Calculated properties

PtNi$_4$ in I4/m, +2.4% isotropic strain within the (001) plane by WC → magnetic moment per atom 0.6 μB per atom
ordered Zr$_{0.5}$Ti$_{1.5}$B in P$\bar{1}$ by r2SCAN meta-GGA → DOS near E$_F$ (about ±0.4 eV) 0.690 states/eV per atom
Y$_6$Bi$_5$S in C2/m by r2SCAN meta-GGA → volume per atom 30 Å^3/atom
FeRh$_3$Ni$_3$ in I4mm by DFT (PBEsol) → magnetic moment per atom 0.6 μB per atom
SrZrO$_3$ (strontium zirconate) in Cmcm, strained +5.4% in shear between [100] and [001] by HSE06 hybrid DFT → nearest-neighbor distance averaged over all atoms 2.183 Å, minimum distance from O to its nearest neighbors 2.084 Å, maximum distance from O to its first-shell neighbors 2.103 Å
Ni$_2$In in Cmcm, uniaxial [100] strain of +1.5% by r2SCAN meta-GGA → spectral reflectance at 589 nm 55.95 %, refractive index at 589 nm 1.863, extinction coefficient k at 589 nm 2.953, refractive index at 193 nm 1.352, extinction coefficient k at 193 nm 2.265
Ag$_{12}$Sn$_2$BiAs in I4/mmm by r2SCAN meta-GGA → enthalpy of formation 0.1 eV atom⁻¹
Ca$_2$UAs$_2$O$_{10}$ in C2/m by HSE06 hybrid DFT → calculated band-gap energy 4.1 eV
cubic lanthanum aluminate by HSE06 hybrid DFT → calculated band-gap energy 4.9 eV; vs measured: LaAlO3 (phase not stated): band gap = 5.8 eV
Te$_2$PtS$_6$ in C2/m, uniaxial [010] strain of +0.75% by r2SCAN+D3(BJ) → calculated E$_g$ (direct) 0.802 eV
BaNbAs2 in R-3m by DFT (PBEsol) → volume per atom 24 Å^3/atom
PbZn4Te5 in R-3m, at 1 GPa by r2SCAN meta-GGA → unit-cell parameter a 4.117 Å, lattice constant c 51.13 Å, crystallographic density D$_x$ 7.344 g/cm^3, nearest-neighbor distance averaged over all atoms 2.885 Å, minimum distance from Pb to its nearest neighbors 3.165 Å, maximum distance from Pb to its first-shell neighbors 3.165 Å